Calculated properties

## ZrSnS2Se2 [Pm], at 6 GPa
r2SCAN+D3(BJ) results
unit-cell edge length a: 5.582 Å
unit-cell edge length b: 3.647 Å
length of lattice vector c: 6.399 Å
density: 5.510 g/cc
average nearest-neighbour interatomic distance: 2.564 Å
⟨dNN⟩ (Zr site, 6-fold coordination): 2.606 Å

## Al1 Cs1 S1 Se1 [Ama2], [001] axis strained uniaxially by +0.5%
r2SCAN50 results
calculated minimum vertical band gap: 6.431 eV
energy relative to the unstrained structure: 0.031 meV/atom
uniaxial stress (+ tensile, − compressive): 0.057 GPa

## platinum nickel boride (PtNiB2) [Pmn2_1]
vdW-DF3-opt1 results
calculated energy gap: 0.00 eV

## Ca4 Cd4 Ge3 Si1 [I4mm]
DFT-PBEsol results
aggregate shear-wave velocity VS: 2.551 km/s
ΘD (elastic): 296.8 K

## magnesium zinc cadmium oxide (MgZn5CdO7) [Cm]
MACE-MPA-0 (machine-learned potential) results
formation energy from the elements: -1.67 eV per atom

## h-MgO, (11-20) biaxial strain, ε = +0.75%
DFT-PBEsol results
calculated minimum vertical band gap: 3.246 eV
observed: unstrained MgO (rocksalt, Fm-3m): band gap 7.5 eV (approximate value)

## zinc niobium fluoride (ZnNbF6) [P312]
DFT-PBEsol results
elastic stiffness c33: 103.2 GPa
elastic stiffness c44: 34.94 GPa
Poisson's ratio (Hill): 0.296
longitudinal acoustic velocity (polycrystalline average): 4.209 km/s
aggregate shear-wave velocity VS: 2.264 km/s
ΘD (elastic): 321.1 K

## Cd1 Hg2 S1 Te2 [C222]
Stillinger-Weber (force field) results
remark: doubtful: it relaxed to a cell whose proportions differ from the given one's by over 8%
average volume per atom: 28.6 Å³ per atom

## Cs2HgBr3Cl [Cm]
RS-DDH results
calculated minimum vertical band gap: 4.754 eV

## MnInGaTe4 [I-4], on the lattice of MgInGaTe4
M05-2X results
net magnetic moment μ: 0.71 μB/atom

## HfSi6C2Ge5 [R3m]
DFT-r2SCAN results
remark: without LO-TO splitting
maximum zone-center phonon frequency (no LO-TO splitting): 721 cm^-1

## Ba3Lu2Se6 [I4/mmm]
DFT-PBEsol results
elastic stiffness c13: 23.96 GPa
elastic stiffness c33: 70.78 GPa
elastic stiffness c44: 8.67 GPa
Poisson's ratio (Hill): 0.339
longitudinal acoustic velocity (polycrystalline average): 3.313 km/s
aggregate shear-wave velocity VS: 1.636 km/s

## Ni7Ge [Fm-3m]
HSE12 results
calculated energy gap: 0.00 eV

## potassium iridium fluoride (KIrF6) [R-3m]
DFT-r2SCAN results
largest atomic spin magnetic moment: 1.063 μ_B

## Ta3Ga intermetallic [Pm-3n]
MACE-MPA-0 (machine-learned potential) results
remark: without LO-TO splitting
maximum zone-center phonon frequency (no LO-TO splitting): 90 cm^-1

## lanthanum platinum nickel silicide (LaPtNiSi) [R3m]
DFT-r2SCAN results
ab-plane electron-phonon resistivity at 300 K: 12.45 μΩ cm
c-axis ρe-ph at 300 K: 46.66 μΩ cm
e-ph coupling constant: 0.354
conduction-electron mean free path at 300 K: 8.633 nm